First-principles data

- SrB$_2$MnO$_6$ (space group R-3, rhombohedral), neutral manganese-on-strontium antisite defect, 40-atom cell, chemical potentials of the pure elements: PBEsol formation energy 5.37 eV
- Ta$_2$Mo$_3$CrC$_6$ (space group P3m1, trigonal), neutral native carbon interstitial, 48-atom cell, chemical potentials of the pure elements: r2SCAN formation energy 0.12 eV
- SrPdTe (space group P6$_3$/mmc, hexagonal), neutral palladium-on-tellurium antisite defect, 24-atom cell, chemical potentials of the pure elements: HSE06 (remark: doubtful: it includes the strain energy of another functional's geometry) formation energy 2.77 eV
- LaPO4 (space group P6222), neutral P interstitial, 36-atom cell, from the pure elements: PBEsol formation energy 3.27 eV